Simulation summary

r2SCAN+rVV10 gives the W monomer on a monolayer of Pt strained pseudomorphically to Ir(111) (remark: the added element's arrangement is assumed) a shortest interatomic distance to Pt at the equilibrium adsorption site (lowest in energy) of 2.36 Å, a height above the topmost atom of the clean surface at the most stable adsorption site of 1.72 Å, an atoms-in-molecules (AIM) charge at the lowest-energy site of 0.98 e, an unsigned Hirshfeld spin moment of the adatom in its ground-state adsorption site of 0.79 μ_B and a hcp−fcc hollow-site energy difference of -0.004 eV. r2SCAN+rVV10 predicts that a single tungsten adatom on platinum (111) subjected to 3% in-plane biaxial compression (remark: the program warned about an electronic state) has a shortest interatomic distance to Pt at the equilibrium adsorption site (lowest in energy) of 2.32 Å, a height above the topmost atom of the clean surface at the most stable adsorption site of 1.77 Å, an atoms-in-molecules (AIM) charge at the lowest-energy site of 1.07 e, an unsigned Hirshfeld spin moment of the adatom in its ground-state adsorption site of 0.00 μ_B and a hcp−fcc hollow-site energy difference of 0.132 eV.